Fr2NaBiH2F4 [I4/mmm] was studied in HSE, where its energy of formation equals -1.73 eV per atom.
Al4NP2Bi [Pmm2] was studied in r2SCAN+rVV10 (remark: doubtful: it includes the strain energy of another functional's geometry), where its energy of formation equals -0.43 eV per atom.
LuInOSe2 [P4/nmm] was studied in GGA-PBEsol, where its energy of formation equals -1.73 eV per atom.
B3Al3P2Sb4 [P3m1] was studied in MACE-MPA-0 (machine-learned potential) (remark: doubtful: it relaxed to a cell whose proportions differ from the given one's by over 8%), where its energy of formation equals 0.19 eV per atom.
Within r²SCAN, W3Te4 [P63/m] is found to have an energy of formation of 0.27 eV per atom.
Within TPSS, BaSiN2 [I-42d] is found to have an energy of formation of -1.15 eV per atom.
SrAg2S2 [I41/amd] was studied in GGA-PBEsol, where its energy of formation equals -0.90 eV per atom.
ReMoS3Te [P3m1] was studied in optPBE-vdW, where its energy of formation equals -0.53 eV per atom.
YSc2InN4 [P4/mmm] was studied in r²SCAN, where its energy of formation equals -1.52 eV per atom.
Within GGA-PBEsol, MgZr2C [P63/mmc] is found to have an energy of formation of -0.51 eV per atom.
Nb2Pd [P4/nmm] was studied in r²SCAN, where its energy of formation equals -0.24 eV per atom.
Pb4SSe2Te [R3m] was studied in HSE (remark: doubtful: it includes the strain energy of another functional's geometry), where its energy of formation equals -0.55 eV per atom.
CaMoB4 [P6/mmm] was studied in SevenNet-0 (machine-learned potential), where its energy of formation equals -0.40 eV per atom.
Within GGA-PBEsol, LaIr2B2 [Fddd] is found to have an energy of formation of -0.74 eV per atom.
Ta2CoP [Amm2] was studied in SCAN+rVV10 (remark: doubtful: it includes the strain energy of another functional's geometry), where its energy of formation equals -0.59 eV per atom.
Within MS2, Ti2Al3 [Fdd2] (remark: doubtful: it includes the strain energy of another functional's geometry) is found to have an energy of formation of -0.38 eV per atom.
ZrSb2 [P4/nmm] was studied in vdW-DF-cx, where its energy of formation equals -0.55 eV per atom.
Within HSE, Rb2SrOsO6 [Fm-3m] is found to have an energy of formation of -1.54 eV per atom.
Cd3Hg3Se5Te [P3m1] was studied in GGA-PBEsol, where its energy of formation equals -0.36 eV per atom.
Within r²SCAN, Hf3TiC2N2 [Cmmm] is found to have an energy of formation of -1.54 eV per atom.
Within MS0, PdSiF6 [R-3m] (remark: doubtful: it relaxed to a cell whose proportions differ from the given one's by over 8%) is found to have an energy of formation of -2.08 eV per atom.
Cs2PbCl2At2 [I4/mmm] was studied in r²SCAN, where its energy of formation equals -1.70 eV per atom.
Within r²SCAN, Mg2Hg2ZnS5 [I-4m2] is found to have an energy of formation of -0.94 eV per atom.
TiZrSSe3 [P3m1] was studied in HSE06+D3(BJ), where its energy of formation equals -1.29 eV per atom.